DFT results

With GGA-PBEsol, we obtain for ordered CdSe0.25Te0.75 (Pm) a total energy minus that of the Cm configuration in which 42% of pairs are unlike of -1.856 meV per atom.
Calculations on ordered Ga0.25Al0.75As (Cm) (Cm atomic arrangement with 46% mixed pairs) with HSE (remark: doubtful: it includes the strain energy of another functional's geometry) yield a total energy minus that of the Cm configuration in which 42% of pairs are unlike of 0.098 meV per atom.
With GGA-PBE, we obtain for ordered Sn0.125Si0.375Ge0.5 (Cm) (Cm atomic arrangement with 46% mixed pairs) a total energy minus that of the Cm configuration in which 42% of pairs are unlike of -6.637 meV per atom.